Computed values

[r2SCAN] OsV2 (P-3m1): near-Fermi-level density of states (DOS, window half-width ≈ 0.2 eV) = 0.519 states/eV per atom
[HISS] Mo4Nb2W3 (P-3m1), +0.5% biaxial strain in the (0001) plane: near-Fermi-level density of states (DOS, window half-width ≈ 0.2 eV) = 0.272 states/eV per atom, strain energy = 1.077 meV per atom, direction-averaged in-plane stress σ_ip (positive for tension) = 2.214 GPa
[PBEsol+SOC] VWB2 (Amm2), at 10 GPa: near-Fermi-level density of states (DOS, window half-width ≈ 0.2 eV) = 0.428 states/eV per atom
[r2SCAN] gamma-CuTi, +3% biaxial strain in the (110) plane: near-Fermi-level density of states (DOS, window half-width ≈ 0.2 eV) = 0.589 states/eV per atom, average v_F = 3.932 10⁵ m/s, strain energy = 19.80 meV per atom, direction-averaged in-plane stress σ_ip (positive for tension) = 7.127 GPa
[OFR2] Ge5Sn (Imm2): near-Fermi-level density of states (DOS, window half-width ≈ 0.2 eV) = 0.015 states/eV per atom
[PBEsol+D3(BJ)] Ba2Al3Sn (Pmm2): near-Fermi-level density of states (DOS, window half-width ≈ 0.2 eV) = 0.575 states/eV per atom
[LDA] NbO-type NW, +2% biaxial strain in the (001) plane, other dimensions held: near-Fermi-level density of states (DOS, window half-width ≈ 0.2 eV) = 0.309 states/eV per atom, strain energy = 27.28 meV per atom, direction-averaged in-plane stress σ_ip (positive for tension) = 18.71 GPa
[LDA] Al3Au2CuY3 (P-62m): near-Fermi-level density of states (DOS, window half-width ≈ 0.2 eV) = 0.469 states/eV per atom
[BEEF-vdW] CdSe2Sn (P4/mmm): near-Fermi-level density of states (DOS, window half-width ≈ 0.2 eV) = 0.196 states/eV per atom
[optB88-vdW] AsLaRu2Si (I4mm), -0.5% biaxial strain in the (001) plane: near-Fermi-level density of states (DOS, window half-width ≈ 0.2 eV) = 0.452 states/eV per atom, strain energy = 0.855 meV per atom, direction-averaged in-plane stress σ_ip (positive for tension) = -1.400 GPa
[HSE06+D3(BJ)] HfMoS3Te (P3m1), at 4 GPa: near-Fermi-level density of states (DOS, window half-width ≈ 0.2 eV) = 0.513 states/eV per atom
[r2SCAN] SrPd2Au (R-3m): near-Fermi-level density of states (DOS, window half-width ≈ 0.2 eV) = 0.341 states/eV per atom, average v_F = 8.457 10⁵ m/s, Drude plasma energy ħω_p averaged over directions = 5.565 eV, in-plane Drude plasma frequency = 6.430 eV, intraband plasma frequency ω_p (E ∥ c) = 3.198 eV, direction-averaged ρλ = 14.92 10⁻¹⁶ Ω m²
[HISS] Al6MoZr (P4/mmm): near-Fermi-level density of states (DOS, window half-width ≈ 0.2 eV) = 0.143 states/eV per atom
[LDA+SOC] TiMoSi3C5 (P3m1), +2% biaxial strain in the (0001) plane: near-Fermi-level density of states (DOS, window half-width ≈ 0.2 eV) = 0.337 states/eV per atom
[LDA] CuAu2BiIn (P3m1): near-Fermi-level density of states (DOS, window half-width ≈ 0.2 eV) = 0.342 states/eV per atom
[r2SCAN] Ag2Zn3 (P-3m1): near-Fermi-level density of states (DOS, window half-width ≈ 0.2 eV) = 0.337 states/eV per atom